Q: What does r2SCAN give for GaCaRbF6 (Imma)?
A: The F 2p electron count per atom (filled states) is 5.7 and the F 2p-band center vs. VBM (occupied states) is -1.30 eV.

Q: What does r2SCAN give for GaCuPt3 (C2/c)?
A: The Pt 5d electron count per atom (filled states) is 9.1, the occupied Pt 5d band center relative to the Fermi level is -3.23 eV, the Cu 3d electron count per atom (filled states) is 9.7, the occupied Cu 3d band center relative to the Fermi level is -2.59 eV, the Ga 4s electron count per atom (filled states) is 1.2 and the occupied Ga 4s band center relative to the Fermi level is -7.72 eV.

Q: What does r2SCAN give for Rh3MgY2Ge4 (P-4m2)?
A: The Y 4d electron count per atom (filled states) is 2.0, the occupied Y 4d band center relative to the Fermi level is -2.38 eV, the Rh 4d electron count per atom (filled states) is 8.4, the occupied Rh 4d band center relative to the Fermi level is -2.75 eV, the Ge 4s electron count per atom (filled states) is 1.4 and the occupied Ge 4s band center relative to the Fermi level is -9.18 eV.

Task: estimate the r2SCAN+rVV10 result for C6H13Cl2NO (P-1).
Answer: N 2p electron count per atom (filled states) 3.3, N 2p-band center vs. VBM (occupied states) -6.93 eV, Cl 3p electron count per atom (filled states) 5.4 and Cl 3p-band center vs. VBM (occupied states) -1.22 eV

Task: estimate the r2SCAN result for LaPt2CuGa (I-4m2).
Answer: Cu 3d electron count per atom (filled states) 9.7, occupied Cu 3d band center relative to the Fermi level -2.66 eV, Ga 4s electron count per atom (filled states) 1.3, occupied Ga 4s band center relative to the Fermi level -6.86 eV, Ga 4p electron count per atom (filled states) 2.2 and occupied Ga 4p band center relative to the Fermi level -3.70 eV

Q: What does r2SCAN give for OsZr2Si2 (P4/mbm)?
A: The Zr 4d electron count per atom (filled states) is 3.1, the occupied Zr 4d band center relative to the Fermi level is -2.39 eV, the Os 5d electron count per atom (filled states) is 7.1, the occupied Os 5d band center relative to the Fermi level is -2.50 eV, the Si 3p electron count per atom (filled states) is 2.9 and the occupied Si 3p band center relative to the Fermi level is -3.62 eV.

Q: What does r2SCAN give for Zn2Cu2NbTi2 (C2/m)?
A: The Zn 3d electron count per atom (filled states) is 9.9 and the occupied Zn 3d band center relative to the Fermi level is -7.26 eV.

Task: estimate the r2SCAN+rVV10 result for C2H4N6O (Pnn2).
Answer: N 2p electron count per atom (filled states) 3.3 and N 2p-band center vs. VBM (occupied states) -4.96 eV

Task: estimate the r2SCAN result for IrScAcO6 (P312).
Answer: Ir 5d electron count per atom (filled states) 6.0, Ir 5d-band center vs. VBM (occupied states) -4.98 eV, O 2p electron count per atom (filled states) 4.8 and O 2p-band center vs. VBM (occupied states) -2.70 eV

Q: What does r2SCAN give for V4CuAlC2 (P-6m2)?
A: The V 3d electron count per atom (filled states) is 3.9, the occupied V 3d band center relative to the Fermi level is -2.61 eV, the Cu 3d electron count per atom (filled states) is 9.7, the occupied Cu 3d band center relative to the Fermi level is -3.11 eV, the Al 3p electron count per atom (filled states) is 2.3 and the occupied Al 3p band center relative to the Fermi level is -3.52 eV.

Task: estimate the r2SCAN result for RhLi4GeO6 (C2).
Answer: Rh 4d electron count per atom (filled states) 7.0, Rh 4d-band center vs. VBM (occupied states) -3.29 eV, Ge 4s electron count per atom (filled states) 0.6, Ge 4s-band center vs. VBM (occupied states) -7.95 eV, Ge 4p electron count per atom (filled states) 0.9 and Ge 4p-band center vs. VBM (occupied states) -5.48 eV

Task: estimate the r2SCAN result for ZnRhRuTi (P4mm).
Answer: Zn 3d electron count per atom (filled states) 10 and occupied Zn 3d band center relative to the Fermi level -6.88 eV

Q: What does r2SCAN+rVV10 give for C16H18N4O2 (P-1)?
A: The N 2p electron count per atom (filled states) is 3.7 and the N 2p-band center vs. VBM (occupied states) is -4.02 eV.

Task: estimate the r2SCAN result for Pa2CsF11 (Ibam).
Answer: Cs 5p electron count per atom (filled states) 6.0, Cs 5p-band center vs. VBM (occupied states) -3.24 eV, Pa 6d electron count per atom (filled states) 1.2, Pa 6d-band center vs. VBM (occupied states) -2.33 eV, Pa 5f electron count per atom (filled states) 1.3 and Pa 5f-band center vs. VBM (occupied states) -1.32 eV

Task: estimate the r2SCAN+U result for PaCrCoO6 (P-1).
Answer: Co 3d electron count per atom (filled states) 7.1, Co 3d-band center vs. VBM (occupied states) -2.82 eV, Cr 3d electron count per atom (filled states) 3.9, Cr 3d-band center vs. VBM (occupied states) -4.22 eV, Pa 6d electron count per atom (filled states) 1.5 and Pa 6d-band center vs. VBM (occupied states) -4.24 eV

Task: estimate the r2SCAN+U+rVV10 result for CrLiK2Cl6 (P-3m1).
Answer: K 3p electron count per atom (filled states) 6.0, K 3p-band center vs. VBM (occupied states) -11.67 eV, Cr 3d electron count per atom (filled states) 4.5, Cr 3d-band center vs. VBM (occupied states) -1.85 eV, Cl 3p electron count per atom (filled states) 5.6 and Cl 3p-band center vs. VBM (occupied states) -1.60 eV

Task: estimate the r2SCAN result for Hf2AuC (Cmcm).
Answer: Hf 5d electron count per atom (filled states) 2.9, occupied Hf 5d band center relative to the Fermi level -2.93 eV, Au 5d electron count per atom (filled states) 9.5, occupied Au 5d band center relative to the Fermi level -5.00 eV, C 2p electron count per atom (filled states) 3.4 and occupied C 2p band center relative to the Fermi level -3.42 eV

Task: estimate the r2SCAN+rVV10 result for MgCa2BaSe4 (Cmcm).
Answer: Ba 5p electron count per atom (filled states) 6.0, Ba 5p-band center vs. VBM (occupied states) -12.53 eV, Se 4p electron count per atom (filled states) 5.4 and Se 4p-band center vs. VBM (occupied states) -1.57 eV

Task: estimate the r2SCAN result for Ga7Ti3 (C2/m).
Answer: Ti 3d electron count per atom (filled states) 3.1, occupied Ti 3d band center relative to the Fermi level -1.87 eV, Ga 4s electron count per atom (filled states) 1.0, occupied Ga 4s band center relative to the Fermi level -6.85 eV, Ga 4p electron count per atom (filled states) 2.2 and occupied Ga 4p band center relative to the Fermi level -4.16 eV

Q: What does r2SCAN give for Sn2AlY (P4/mmm)?
A: The Y 4d electron count per atom (filled states) is 2.4, the occupied Y 4d band center relative to the Fermi level is -2.85 eV, the Al 3p electron count per atom (filled states) is 1.9, the occupied Al 3p band center relative to the Fermi level is -3.55 eV, the Sn 5s electron count per atom (filled states) is 1.4 and the occupied Sn 5s band center relative to the Fermi level is -7.31 eV.

Task: estimate the r2SCAN result for YbAgSn (P-6m2).
Answer: Sn 5s electron count per atom (filled states) 1.3, occupied Sn 5s band center relative to the Fermi level -7.66 eV, Sn 5p electron count per atom (filled states) 3.1 and occupied Sn 5p band center relative to the Fermi level -2.40 eV

Task: estimate the r2SCAN result for Al13Mg16 (Cm).
Answer: Al 3p electron count per atom (filled states) 3.0 and occupied Al 3p band center relative to the Fermi level -3.31 eV

Task: estimate the r2SCAN result for GaFeIr2 (P4/mmm).
Answer: Ga 4p electron count per atom (filled states) 2.3 and occupied Ga 4p band center relative to the Fermi level -5.34 eV

Task: estimate the r2SCAN result for NbVCo (Amm2).
Answer: Nb 4d electron count per atom (filled states) 4.3, occupied Nb 4d band center relative to the Fermi level -2.08 eV, V 3d electron count per atom (filled states) 4.0, occupied V 3d band center relative to the Fermi level -1.80 eV, Co 3d electron count per atom (filled states) 7.7 and occupied Co 3d band center relative to the Fermi level -2.55 eV